Relaxed structures from a DFT study of Ge at the coincidence interface of Mo(110) with Ta-terminated WC-type TaN(0001)

They can include metastable forms and reference structures, such as a clean host or a free molecule. Learned potentials proposed many of the starting structures, and made any amorphous part.

A periodic cell (GeMo89N42Ta56), relaxed in r2SCAN with the first 43 atoms held:
188
Lattice="0 7.7175 0 -13.6428 0 0 -0.8689 -1.413 24.5561" pbc="T T T"
Mo -1.758 2.197 0.004
N -2.921 0.584 20.647
N -0.978 2.755 20.648
N -3.889 3.339 20.65
N -1.952 5.534 20.647
N -7.773 -1.166 20.66
N -10.701 -0.664 20.681
N -13.643 -0.034 20.654
N -5.828 1.098 20.654
N -8.746 1.564 20.668
N -11.68 2.104 20.679
N -6.8 3.826 20.656
N -9.723 4.302 20.677
N -12.662 4.89 20.669
N -4.857 6.083 20.653
Ta -3.247 -0.994 22.13
Ta -6.16 -0.54 22.134
Ta -9.056 -0.163 22.14
Ta -11.999 0.39 22.127
Ta -1.297 1.133 22.113
Ta -4.219 1.757 22.135
Ta -7.124 2.152 22.134
Ta -10.029 2.562 22.143
Ta -12.984 3.204 22.12
Ta -2.275 3.939 22.121
Ta -5.192 4.478 22.135
Ta -8.088 4.849 22.136
Ta -11.01 5.319 22.138
Ta -13.963 6.031 22.116
Mo -5.319 0.777 24.472
Mo -13.533 0.854 24.507
Mo -8.064 0.914 24.455
Mo -10.793 0.975 24.521
Mo -3.522 3.332 24.538
Mo -14.448 3.413 24.513
Mo -6.231 3.389 24.458
Mo -11.696 3.512 24.545
Mo -8.98 3.528 24.464
Mo -4.416 5.9 24.501
Mo -12.614 6.034 24.532
Mo -7.147 6.01 24.453
Mo -1.721 5.962 24.546
Mo -9.89 6.125 24.488
Mo -8.101 1.014 2.146
Mo -5.386 0.985 2.14
Mo -6.291 3.568 2.134
Mo -7.198 6.152 2.14
Mo -13.559 0.987 2.216
Mo -10.833 1.019 2.187
Mo -2.657 0.969 2.182
Mo -3.573 3.544 2.167
Mo -0.826 3.548 2.206
Mo -11.748 3.586 2.2
Mo -9.008 3.591 2.163
Mo -12.656 6.146 2.22
Mo -4.478 6.123 2.156
Mo -1.741 6.114 2.189
Mo -9.919 6.166 2.172
Mo -12.649 2.286 4.419
Mo -9.915 2.299 4.403
Mo -7.204 2.292 4.389
Mo -4.48 2.275 4.387
Mo -1.754 2.277 4.404
Mo -2.659 4.844 4.404
Mo -13.565 4.857 4.413
Mo -10.824 4.864 4.413
Mo -8.105 4.867 4.391
Mo -5.391 4.853 4.385
Mo -11.734 7.434 4.414
Mo -9.013 7.441 4.406
Mo -6.298 7.432 4.386
Mo -3.573 7.417 4.391
Mo -0.838 7.429 4.413
Mo -13.558 1.004 6.628
Mo -10.826 1.013 6.646
Mo -5.389 0.992 6.635
Mo -2.649 0.993 6.637
Mo -11.737 3.58 6.642
Mo -6.296 3.568 6.64
Mo -3.574 3.567 6.623
Mo -0.826 3.572 6.631
Mo -7.201 6.146 6.646
Mo -4.482 6.138 6.626
Mo -1.749 6.145 6.624
Mo -12.645 6.152 6.632
Mo -9.916 6.158 6.647
Mo -8.109 1.008 6.651
Mo -9.03 3.587 6.67
Mo -3.562 -0.312 8.845
Mo -0.809 -0.302 8.849
Mo -11.725 -0.228 8.844
Mo -1.745 2.274 8.811
Mo -2.654 4.83 8.829
Mo -13.58 4.87 8.83
Mo -9.006 -0.257 8.896
Mo -6.292 -0.304 8.881
Mo -12.656 2.318 8.861
Mo -9.916 2.317 8.897
Mo -7.2 2.286 8.897
Mo -4.481 2.256 8.853
Mo -5.389 4.839 8.867
Mo -10.85 4.912 8.903
Mo -8.1 4.861 8.896
Mo -2.664 0.954 11.033
Mo -3.571 3.475 11.027
Mo -5.367 0.886 11.093
Mo -8.094 1.015 11.138
Mo -13.578 1.058 11.066
Mo -10.858 1.12 11.103
Mo -6.271 3.495 11.119
Mo -9.03 3.625 11.13
Mo -0.841 3.569 11.079
Mo -11.763 3.693 11.076
Mo -4.462 6.031 11.059
Mo -7.187 6.104 11.128
Mo -1.76 6.125 11.074
Mo -9.895 6.243 11.109
Ge -12.594 6.271 11.073
Ta -11.018 5.304 13.423
Ta -13.953 5.973 13.439
Ta -6.166 -0.499 13.456
Ta -9.058 -0.13 13.452
Ta -11.989 0.366 13.463
Ta -1.299 1.078 13.479
Ta -4.222 1.763 13.459
Ta -7.13 2.197 13.458
Ta -10.03 2.569 13.451
Ta -12.988 3.133 13.477
Ta -2.28 3.903 13.474
Ta -5.195 4.506 13.453
Ta -8.097 4.881 13.455
Ta -3.25 6.709 13.462
N -10.694 -0.666 14.911
N -13.639 -0.064 14.919
N -2.927 0.575 14.943
N -5.829 1.111 14.94
N -8.746 1.577 14.931
N -11.674 2.081 14.908
N -0.977 2.73 14.939
N -3.892 3.341 14.942
N -6.802 3.842 14.938
N -9.73 4.315 14.911
N -12.657 4.855 14.911
N -1.938 5.523 14.931
N -4.859 6.09 14.938
N -7.773 6.567 14.934
Ta -9.083 -0.068 16.349
Ta -12.007 0.47 16.347
Ta -10.058 2.679 16.346
Ta -12.983 3.242 16.349
Ta -8.111 4.911 16.35
Ta -11.034 5.43 16.34
Ta -13.955 6.015 16.343
Ta -6.162 -0.568 16.352
Ta -1.292 1.074 16.353
Ta -4.216 1.654 16.354
Ta -7.136 2.173 16.353
Ta -2.266 3.848 16.354
Ta -5.189 4.406 16.353
Ta -3.239 6.612 16.352
N -10.707 -0.627 17.793
N -13.632 -0.046 17.79
N -2.914 0.546 17.794
N -5.835 1.084 17.796
N -8.758 1.591 17.796
N -11.681 2.135 17.793
N -0.965 2.729 17.793
N -3.888 3.305 17.795
N -6.809 3.826 17.796
N -9.734 4.339 17.794
N -12.657 4.903 17.79
N -1.937 5.499 17.792
N -4.861 6.056 17.795
N -7.783 6.566 17.796
Ta -3.241 -1.102 19.236
Ta -6.162 -0.573 19.239
Ta -9.084 -0.071 19.242
Ta -12.008 0.481 19.239
Ta -1.291 1.083 19.233
Ta -4.215 1.654 19.238
Ta -7.135 2.166 19.24
Ta -10.059 2.677 19.243
Ta -12.982 3.253 19.238
Ta -2.267 3.853 19.234
Ta -5.188 4.403 19.238
Ta -8.11 4.904 19.24
Ta -11.034 5.433 19.241
Ta -13.958 6.027 19.234

A periodic cell (GeMo89N42Ta56), relaxed in r2SCAN with the first 43 atoms held:
188
Lattice="0 7.7175 0 -13.6428 0 0 -0.8689 -1.413 24.5561" pbc="T T T"
Mo -1.758 2.197 0.004
N -2.921 0.584 20.647
N -0.978 2.755 20.648
N -3.889 3.339 20.65
N -1.952 5.534 20.647
N -7.773 -1.166 20.66
N -10.701 -0.664 20.681
N -13.643 -0.034 20.654
N -5.828 1.098 20.654
N -8.746 1.564 20.668
N -11.68 2.104 20.679
N -6.8 3.826 20.656
N -9.723 4.302 20.677
N -12.662 4.89 20.669
N -4.857 6.083 20.653
Ta -3.247 -0.994 22.13
Ta -6.16 -0.54 22.134
Ta -9.056 -0.163 22.14
Ta -11.999 0.39 22.127
Ta -1.297 1.133 22.113
Ta -4.219 1.757 22.135
Ta -7.124 2.152 22.134
Ta -10.029 2.562 22.143
Ta -12.984 3.204 22.12
Ta -2.275 3.939 22.121
Ta -5.192 4.478 22.135
Ta -8.088 4.849 22.136
Ta -11.01 5.319 22.138
Ta -13.963 6.031 22.116
Mo -5.319 0.777 24.472
Mo -13.533 0.854 24.507
Mo -8.064 0.914 24.455
Mo -10.793 0.975 24.521
Mo -3.522 3.332 24.538
Mo -14.448 3.413 24.513
Mo -6.231 3.389 24.458
Mo -11.696 3.512 24.545
Mo -8.98 3.528 24.464
Mo -4.416 5.9 24.501
Mo -12.614 6.034 24.532
Mo -7.147 6.01 24.453
Mo -1.721 5.962 24.546
Mo -9.89 6.125 24.488
Mo -8.099 1.004 2.149
Mo -5.382 0.973 2.139
Mo -6.29 3.558 2.136
Mo -7.193 6.142 2.135
Mo -13.559 0.975 2.219
Mo -10.832 1.008 2.181
Mo -2.658 0.957 2.178
Mo -3.568 3.533 2.172
Mo -0.825 3.536 2.203
Mo -11.745 3.572 2.204
Mo -9.005 3.58 2.159
Mo -12.652 6.132 2.215
Mo -4.479 6.111 2.153
Mo -1.738 6.103 2.191
Mo -9.916 6.153 2.173
Mo -12.644 2.262 4.412
Mo -9.913 2.272 4.405
Mo -7.195 2.27 4.385
Mo -4.477 2.255 4.387
Mo -1.744 2.254 4.412
Mo -13.561 4.835 4.412
Mo -10.819 4.842 4.409
Mo -8.102 4.844 4.398
Mo -5.385 4.834 4.386
Mo -2.658 4.823 4.399
Mo -11.73 7.409 4.417
Mo -9.004 7.422 4.395
Mo -6.294 7.412 4.386
Mo -3.565 7.395 4.393
Mo -0.838 7.402 4.407
Mo -13.547 0.966 6.632
Mo -10.82 0.974 6.644
Mo -5.381 0.959 6.635
Mo -2.656 0.963 6.624
Mo -11.729 3.547 6.634
Mo -9 3.549 6.642
Mo -6.288 3.536 6.642
Mo -3.566 3.534 6.624
Mo -0.827 3.539 6.626
Mo -12.64 6.117 6.628
Mo -9.91 6.122 6.646
Mo -7.194 6.117 6.646
Mo -4.474 6.103 6.631
Mo -1.729 6.105 6.64
Mo -8.116 0.978 6.665
Mo -3.558 -0.359 8.849
Mo -0.826 -0.337 8.811
Mo -1.733 2.221 8.822
Mo -12.658 2.252 8.836
Mo -2.639 4.792 8.84
Mo -10.804 4.87 8.843
Mo -11.732 -0.302 8.868
Mo -8.996 -0.306 8.896
Mo -6.284 -0.335 8.887
Mo -7.184 2.239 8.89
Mo -4.47 2.222 8.859
Mo -9.929 2.289 8.907
Mo -13.534 4.804 8.859
Mo -8.088 4.836 8.896
Mo -5.376 4.796 8.87
Mo -2.654 0.875 11.027
Mo -3.552 3.425 11.037
Mo -5.353 0.857 11.103
Mo -13.555 0.951 11.067
Mo -8.104 0.97 11.13
Mo -10.835 1.057 11.085
Mo -6.264 3.455 11.12
Mo -0.834 3.503 11.089
Ge -11.661 3.639 11.07
Mo -8.968 3.592 11.116
Mo -4.454 5.979 11.07
Mo -7.169 6.079 11.133
Mo -1.736 6.07 11.056
Mo -12.648 6.153 11.06
Mo -9.937 6.188 11.113
Ta -10.055 2.585 13.427
Ta -12.984 3.216 13.437
Ta -6.172 -0.505 13.457
Ta -9.07 -0.144 13.451
Ta -12.016 0.386 13.47
Ta -1.314 1.131 13.476
Ta -4.231 1.778 13.453
Ta -7.139 2.18 13.455
Ta -2.284 3.943 13.469
Ta -5.204 4.507 13.454
Ta -8.1 4.881 13.453
Ta -11.024 5.348 13.462
Ta -13.977 6.028 13.485
Ta -3.26 6.729 13.463
N -10.707 -0.658 14.91
N -13.649 -0.03 14.936
N -2.928 0.595 14.941
N -5.837 1.116 14.937
N -8.765 1.587 14.914
N -11.69 2.108 14.908
N -0.97 2.765 14.929
N -3.895 3.352 14.939
N -6.808 3.843 14.934
N -9.728 4.319 14.914
N -12.671 4.897 14.919
N -1.961 5.54 14.945
N -4.866 6.098 14.94
N -7.781 6.57 14.932
Ta -9.091 -0.058 16.347
Ta -12.015 0.491 16.35
Ta -7.143 2.178 16.349
Ta -10.066 2.688 16.342
Ta -12.986 3.26 16.344
Ta -8.115 4.916 16.349
Ta -11.039 5.441 16.348
Ta -6.169 -0.561 16.352
Ta -1.296 1.094 16.354
Ta -4.221 1.665 16.353
Ta -2.271 3.862 16.353
Ta -5.195 4.413 16.352
Ta -13.965 6.036 16.355
Ta -3.248 6.626 16.355
N -10.711 -0.617 17.795
N -13.637 -0.031 17.795
N -2.919 0.556 17.795
N -5.839 1.089 17.795
N -8.763 1.598 17.793
N -11.686 2.147 17.792
N -0.966 2.741 17.793
N -3.892 3.312 17.795
N -6.813 3.83 17.795
N -9.737 4.345 17.794
N -12.661 4.912 17.794
N -1.944 5.509 17.795
N -4.866 6.062 17.795
N -7.787 6.571 17.795
Ta -3.244 -1.097 19.236
Ta -6.164 -0.57 19.239
Ta -9.086 -0.068 19.242
Ta -12.01 0.486 19.24
Ta -1.294 1.09 19.234
Ta -4.217 1.658 19.237
Ta -7.137 2.169 19.239
Ta -10.061 2.681 19.242
Ta -12.984 3.259 19.237
Ta -2.269 3.858 19.234
Ta -5.191 4.406 19.238
Ta -8.112 4.907 19.24
Ta -11.036 5.438 19.243
Ta -13.961 6.033 19.237

A periodic cell (GeMo89N42Ta56), relaxed in r2SCAN with the first 43 atoms held:
188
Lattice="0 7.7175 0 -13.6428 0 0 -0.8689 -1.413 24.5561" pbc="T T T"
Mo -1.758 2.197 0.004
N -2.921 0.584 20.647
N -0.978 2.755 20.648
N -3.889 3.339 20.65
N -1.952 5.534 20.647
N -7.773 -1.166 20.66
N -10.701 -0.664 20.681
N -13.643 -0.034 20.654
N -5.828 1.098 20.654
N -8.746 1.564 20.668
N -11.68 2.104 20.679
N -6.8 3.826 20.656
N -9.723 4.302 20.677
N -12.662 4.89 20.669
N -4.857 6.083 20.653
Ta -3.247 -0.994 22.13
Ta -6.16 -0.54 22.134
Ta -9.056 -0.163 22.14
Ta -11.999 0.39 22.127
Ta -1.297 1.133 22.113
Ta -4.219 1.757 22.135
Ta -7.124 2.152 22.134
Ta -10.029 2.562 22.143
Ta -12.984 3.204 22.12
Ta -2.275 3.939 22.121
Ta -5.192 4.478 22.135
Ta -8.088 4.849 22.136
Ta -11.01 5.319 22.138
Ta -13.963 6.031 22.116
Mo -5.319 0.777 24.472
Mo -13.533 0.854 24.507
Mo -8.064 0.914 24.455
Mo -10.793 0.975 24.521
Mo -3.522 3.332 24.538
Mo -14.448 3.413 24.513
Mo -6.231 3.389 24.458
Mo -11.696 3.512 24.545
Mo -8.98 3.528 24.464
Mo -4.416 5.9 24.501
Mo -12.614 6.034 24.532
Mo -7.147 6.01 24.453
Mo -1.721 5.962 24.546
Mo -9.89 6.125 24.488
Mo -5.387 0.997 2.141
Mo -6.294 3.581 2.134
Mo -7.199 6.163 2.138
Mo -13.563 1.002 2.22
Mo -10.837 1.032 2.186
Mo -8.106 1.026 2.151
Mo -2.66 0.98 2.18
Mo -11.749 3.598 2.206
Mo -9.01 3.602 2.159
Mo -3.572 3.556 2.17
Mo -0.827 3.562 2.202
Mo -4.483 6.135 2.151
Mo -1.742 6.127 2.192
Mo -12.658 6.161 2.216
Mo -9.923 6.178 2.176
Mo -9.016 -0.253 4.4
Mo -12.653 2.313 4.415
Mo -9.925 2.319 4.414
Mo -7.209 2.313 4.388
Mo -4.488 2.298 4.384
Mo -1.755 2.305 4.409
Mo -13.57 4.884 4.419
Mo -10.827 4.892 4.41
Mo -8.115 4.891 4.394
Mo -5.395 4.875 4.385
Mo -2.668 4.869 4.397
Mo -3.574 7.439 4.394
Mo -11.739 7.458 4.416
Mo -6.304 7.453 4.385
Mo -0.842 7.453 4.413
Mo -13.564 1.043 6.629
Mo -8.116 1.04 6.65
Mo -5.397 1.028 6.63
Mo -2.67 1.037 6.622
Mo -10.834 1.051 6.649
Mo -11.744 3.623 6.644
Mo -6.304 3.603 6.64
Mo -3.568 3.602 6.634
Mo -0.836 3.612 6.628
Mo -12.655 6.187 6.639
Mo -7.211 6.18 6.644
Mo -4.491 6.175 6.625
Mo -1.749 6.181 6.629
Mo -9.024 3.618 6.656
Mo -9.945 6.199 6.672
Mo -3.576 -0.272 8.836
Mo -0.856 -0.229 8.822
Mo -4.486 2.308 8.848
Mo -1.729 2.314 8.843
Mo -12.648 2.393 8.845
Mo -13.579 4.938 8.85
Mo -2.664 4.891 8.816
Mo -6.307 -0.255 8.877
Mo -11.771 -0.181 8.897
Mo -9.019 -0.23 8.899
Mo -7.208 2.318 8.892
Mo -9.925 2.37 8.894
Mo -10.837 4.941 8.895
Mo -8.116 4.912 8.905
Mo -5.402 4.877 8.858
Mo -2.688 1.025 11.049
Mo -3.586 3.563 11.022
Mo -4.486 6.088 11.04
Mo -5.373 0.937 11.083
Mo -8.112 1.043 11.133
Ge -13.533 1.183 11.076
Mo -10.824 1.176 11.099
Mo -6.285 3.525 11.11
Mo -9.02 3.671 11.14
Mo -0.865 3.688 11.074
Mo -11.778 3.764 11.092
Mo -7.194 6.144 11.129
Mo -1.762 6.199 11.081
Mo -12.688 6.322 11.065
Mo -9.956 6.282 11.127
Ta -11.982 0.313 13.421
Ta -1.28 1.017 13.439
Ta -6.156 -0.494 13.455
Ta -9.054 -0.131 13.455
Ta -4.212 1.745 13.458
Ta -7.125 2.207 13.458
Ta -10.018 2.58 13.451
Ta -12.954 3.107 13.466
Ta -2.261 3.844 13.476
Ta -5.184 4.499 13.457
Ta -8.087 4.9 13.459
Ta -10.99 5.289 13.451
Ta -13.955 5.885 13.483
Ta -3.243 6.667 13.469
N -10.694 -0.672 14.907
N -13.625 -0.112 14.913
N -2.905 0.557 14.931
N -5.822 1.105 14.937
N -8.737 1.573 14.933
N -11.66 2.069 14.908
N -0.965 2.694 14.921
N -3.89 3.321 14.942
N -6.792 3.838 14.94
N -9.709 4.303 14.929
N -12.641 4.824 14.907
N -1.947 5.487 14.941
N -4.854 6.079 14.942
N -7.766 6.567 14.938
Ta -12.002 0.457 16.338
Ta -1.281 1.052 16.342
Ta -10.05 2.668 16.349
Ta -12.975 3.219 16.346
Ta -11.026 5.418 16.345
Ta -13.951 5.995 16.349
Ta -6.155 -0.574 16.354
Ta -9.078 -0.073 16.35
Ta -4.207 1.641 16.352
Ta -7.128 2.166 16.353
Ta -2.26 3.827 16.353
Ta -5.183 4.396 16.354
Ta -8.102 4.906 16.354
Ta -3.234 6.598 16.354
N -10.703 -0.633 17.793
N -13.627 -0.056 17.787
N -2.907 0.536 17.791
N -5.83 1.078 17.796
N -8.753 1.585 17.798
N -11.677 2.124 17.791
N -0.959 2.713 17.789
N -3.883 3.295 17.794
N -6.804 3.821 17.798
N -9.728 4.332 17.797
N -12.651 4.89 17.791
N -1.935 5.486 17.793
N -4.857 6.049 17.796
N -7.778 6.562 17.798
Ta -3.238 -1.107 19.236
Ta -6.159 -0.576 19.24
Ta -9.082 -0.075 19.243
Ta -12.005 0.476 19.238
Ta -1.288 1.077 19.231
Ta -4.212 1.649 19.237
Ta -7.133 2.163 19.24
Ta -10.057 2.673 19.244
Ta -12.98 3.247 19.237
Ta -2.264 3.846 19.234
Ta -5.186 4.399 19.239
Ta -8.107 4.901 19.242
Ta -11.032 5.429 19.242
Ta -13.956 6.021 19.235

A periodic cell (GeMo89N42Ta56), relaxed in r2SCAN with the first 43 atoms held:
188
Lattice="0 7.7175 0 -13.6428 0 0 -0.8689 -1.413 24.5561" pbc="T T T"
Mo -1.758 2.197 0.004
N -2.921 0.584 20.647
N -0.978 2.755 20.648
N -3.889 3.339 20.65
N -1.952 5.534 20.647
N -7.773 -1.166 20.66
N -10.701 -0.664 20.681
N -13.643 -0.034 20.654
N -5.828 1.098 20.654
N -8.746 1.564 20.668
N -11.68 2.104 20.679
N -6.8 3.826 20.656
N -9.723 4.302 20.677
N -12.662 4.89 20.669
N -4.857 6.083 20.653
Ta -3.247 -0.994 22.13
Ta -6.16 -0.54 22.134
Ta -9.056 -0.163 22.14
Ta -11.999 0.39 22.127
Ta -1.297 1.133 22.113
Ta -4.219 1.757 22.135
Ta -7.124 2.152 22.134
Ta -10.029 2.562 22.143
Ta -12.984 3.204 22.12
Ta -2.275 3.939 22.121
Ta -5.192 4.478 22.135
Ta -8.088 4.849 22.136
Ta -11.01 5.319 22.138
Ta -13.963 6.031 22.116
Mo -5.319 0.777 24.472
Mo -13.533 0.854 24.507
Mo -8.064 0.914 24.455
Mo -10.793 0.975 24.521
Mo -3.522 3.332 24.538
Mo -14.448 3.413 24.513
Mo -6.231 3.389 24.458
Mo -11.696 3.512 24.545
Mo -8.98 3.528 24.464
Mo -4.416 5.9 24.501
Mo -12.614 6.034 24.532
Mo -7.147 6.01 24.453
Mo -1.721 5.962 24.546
Mo -9.89 6.125 24.488
Mo -8.096 0.996 2.146
Mo -5.382 0.966 2.141
Mo -6.285 3.551 2.131
Mo -7.191 6.134 2.138
Mo -2.653 0.95 2.184
Mo -13.559 0.966 2.216
Mo -10.83 0.998 2.185
Mo -3.569 3.524 2.169
Mo -0.822 3.529 2.205
Mo -11.742 3.562 2.199
Mo -9.002 3.572 2.161
Mo -12.652 6.123 2.219
Mo -9.915 6.146 2.167
Mo -4.474 6.103 2.153
Mo -1.739 6.095 2.187
Mo -12.642 2.247 4.41
Mo -4.472 2.242 4.388
Mo -1.744 2.239 4.407
Mo -9.909 2.257 4.402
Mo -7.194 2.253 4.391
Mo -13.562 4.815 4.407
Mo -10.815 4.823 4.413
Mo -8.095 4.832 4.387
Mo -5.383 4.82 4.386
Mo -2.651 4.808 4.4
Mo -11.726 7.392 4.409
Mo -9.002 7.402 4.397
Mo -6.285 7.396 4.381
Mo -3.563 7.381 4.392
Mo -0.828 7.387 4.416
Mo -13.548 0.944 6.627
Mo -8.087 0.95 6.636
Mo -5.375 0.937 6.636
Mo -2.65 0.942 6.625
Mo -10.814 0.953 6.635
Mo -11.725 3.523 6.629
Mo -8.995 3.523 6.642
Mo -6.282 3.517 6.64
Mo -3.559 3.509 6.628
Mo -0.807 3.511 6.642
Mo -12.628 6.089 6.633
Mo -9.905 6.094 6.642
Mo -4.466 6.08 6.629
Mo -1.737 6.086 6.626
Mo -7.202 6.095 6.66
Mo -11.736 -0.356 8.839
Mo -0.815 -0.372 8.818
Mo -1.718 2.196 8.833
Mo -9.886 2.261 8.842
Mo -13.554 4.785 8.819
Mo -2.635 4.761 8.844
Mo -6.27 -0.37 8.878
Mo -3.551 -0.38 8.851
Mo -9.01 -0.324 8.909
Mo -12.616 2.207 8.873
Mo -7.173 2.223 8.892
Mo -4.461 2.192 8.859
Mo -10.81 4.807 8.873
Mo -8.078 4.799 8.892
Mo -5.37 4.776 8.874
Mo -2.643 0.846 11.025
Mo -3.547 3.385 11.043
Mo -1.734 6.018 11.047
Mo -12.619 6.084 11.049
Mo -5.347 0.825 11.105
Mo -13.552 0.897 11.092
Mo -8.044 0.946 11.12
Ge -10.737 1.015 11.066
Mo -6.248 3.439 11.126
Mo -9.018 3.542 11.121
Mo -0.807 3.483 11.083
Mo -11.723 3.556 11.06
Mo -7.181 6.041 11.128
Mo -4.443 5.96 11.077
Mo -9.906 6.142 11.095
Ta -9.09 -0.13 13.433
Ta -12.011 0.454 13.435
Ta -6.179 -0.518 13.453
Ta -1.313 1.163 13.474
Ta -4.238 1.783 13.454
Ta -7.143 2.179 13.453
Ta -10.059 2.615 13.461
Ta -13.011 3.255 13.493
Ta -2.296 3.958 13.469
Ta -5.21 4.507 13.455
Ta -8.11 4.866 13.452
Ta -11.04 5.358 13.463
Ta -13.985 6.064 13.474
Ta -3.264 6.746 13.458
N -10.722 -0.638 14.906
N -13.642 -0.003 14.926
N -2.931 0.604 14.941
N -5.842 1.117 14.934
N -8.76 1.588 14.918
N -11.701 2.14 14.918
N -0.993 2.778 14.948
N -3.902 3.359 14.941
N -6.815 3.845 14.933
N -9.739 4.322 14.914
N -12.676 4.921 14.933
N -1.961 5.558 14.94
N -4.871 6.103 14.937
N -7.798 6.579 14.917
Ta -6.175 -0.557 16.348
Ta -9.097 -0.052 16.343
Ta -12.017 0.503 16.345
Ta -7.146 2.182 16.349
Ta -10.069 2.695 16.349
Ta -8.122 4.923 16.347
Ta -11.045 5.456 16.35
Ta -1.301 1.104 16.354
Ta -4.226 1.67 16.352
Ta -12.995 3.276 16.359
Ta -2.279 3.873 16.356
Ta -5.201 4.419 16.352
Ta -13.968 6.051 16.354
Ta -3.252 6.635 16.353
N -10.715 -0.609 17.794
N -13.637 -0.023 17.794
N -2.922 0.561 17.794
N -5.843 1.092 17.793
N -8.766 1.602 17.794
N -11.689 2.153 17.796
N -0.972 2.749 17.796
N -3.897 3.317 17.795
N -6.817 3.834 17.793
N -9.74 4.352 17.796
N -12.665 4.924 17.798
N -1.947 5.517 17.795
N -4.87 6.066 17.794
N -7.792 6.576 17.792
Ta -3.246 -1.094 19.236
Ta -6.166 -0.568 19.237
Ta -9.088 -0.065 19.241
Ta -12.011 0.49 19.24
Ta -1.296 1.093 19.234
Ta -4.219 1.66 19.237
Ta -7.139 2.171 19.238
Ta -10.062 2.684 19.244
Ta -12.987 3.263 19.241
Ta -2.271 3.862 19.235
Ta -5.193 4.408 19.238
Ta -8.114 4.91 19.24
Ta -11.037 5.442 19.244
Ta -13.963 6.038 19.237
